Computed values

## trigonal PtRh₂ (P3̄m1), Ag replacing Pt (Ag_Pt), 1/9 substitution
r2SCAN+SOC results
remark: doubtful: it includes the strain energy of another functional's geometry
substitution energy: 0.77 eV

## monoclinic SbS₂ (C2/m), Sn replacing Sb (Sn_Sb) (site 2 of 2), 1/12 substitution
r2SCAN+D3(BJ)-ATM results
substitution energy: 0.25 eV

## cubic Ni₃VSe₄ (P4̄3m), Cr replacing Ni (Cr_Ni), 1/12 substitution
MACE-MPA-0 (machine-learned potential) results
substitution energy: 0.51 eV

## rhombohedral In₂Cu₉Ti (R3̄m), Ge replacing In (Ge_In), 1/8 substitution
PBEsol results
remark: doubtful
substitution energy: 0.38 eV

## C15 Cr₂Nb, Na replacing Nb (Na_Nb), 1/8 substitution
GAM results
substitution energy: 5.25 eV

## trigonal Ga₄In₂As₃Sb₃ (P31m), Al replacing In (Al_In), 1/6 substitution
r2SCAN results
substitution energy: -0.19 eV

## tetragonal Al₃Fe (P4₂/mnm), Os replacing Fe (Os_Fe), 1/8 substitution
MS2 results
substitution energy: -0.26 eV

## AlB2-type MgB2 (P6/mmm), F substituting for B, 1 in 48
PET-MAD-S 1.6 (machine-learned potential) results
substitution energy: -1.75 eV

## cubic CuNiScMg (F4̄3m), Cd replacing Sc (Cd_Sc), 1/8 substitution
MACE-MPA-0 (machine-learned potential) results
substitution energy: 1.07 eV

## Ga2TeS (Cm), Hg substituting for Ga (site 1 of 6), 1 in 18
r2SCAN+rVV10 results
substitution energy: 1.62 eV

## monoclinic ZrAg₂RbCsTe₄ (P2), P replacing Te (P_Te) (site 1 of 2), 1/16 substitution
PBEsol results
substitution energy: 1.56 eV

## rhombohedral MgCaLi₂Cl₆ (R3), Cu replacing Ca (Cu_Ca), 1/4 substitution
PBEsol results
substitution energy: 6.45 eV

## orthorhombic NbKO₃, Sr replacing K (Sr_K), 1/6 substitution
HSE06 results
substitution energy: -2.01 eV

## rhombohedral Mg₁₇Ba₂ (R3̄m), K replacing Ba (K_Ba), 1/4 substitution
HSE06 results
substitution energy: 1.37 eV

## monoclinic AlGa₂In₃N₆ (P2), C replacing N (C_N) (next to 2 Ga and 2 In), 1/12 substitution
HSE06 results
remark: doubtful: it includes the strain energy of another functional's geometry
substitution energy: 3.60 eV

## monoclinic Cd₅STe₄ (Cm), In replacing Cd (In_Cd) (site 1 of 5), 1/15 substitution
r2SCAN results
remark: doubtful
substitution energy: 0.92 eV

## hexagonal-diamond Ge (P63/mmc), Co substituting for Ge, 1 in 48
PBEsol results
remark: doubtful
substitution energy: 1.31 eV

## triclinic Al₃InAsSb₃ (P1), Se replacing As (Se_As), 1/4 substitution
revTPSS results
remark: doubtful: it includes the strain energy of another functional's geometry
substitution energy: 0.30 eV

## tetragonal GaAgSe₂ (P4̄m2), Cd replacing Ga (Cd_Ga), 1/8 substitution
mBEEF results
remark: doubtful: it includes the strain energy of another functional's geometry
substitution energy: 0.49 eV

## orthorhombic Al₆Fe (Cmcm), Zn replacing Al (Zn_Al) (site 2 of 3), 1/24 substitution
PBEsol results
substitution energy: -0.08 eV

## monoclinic In₃Zn₈La₃ (C2/m), Ga replacing In (Ga_In) (8-fold site), 1/6 substitution
PBEsol results
substitution energy: -0.08 eV

## Cr3Si-type PtNb₃, Cu replacing Nb (Cu_Nb), 1/24 substitution
r2SCAN results
substitution energy: 0.66 eV

## ZrSiC2 (P3m1), Ta substituting for Zr, 1 in 9
PBEsol results
remark: doubtful
substitution energy: 0.40 eV

## cubic SnNiPdZr (F4̄3m), Nb replacing Zr (Nb_Zr), 1/8 substitution
SOGGA results
remark: doubtful: it includes the strain energy of another functional's geometry
substitution energy: 1.42 eV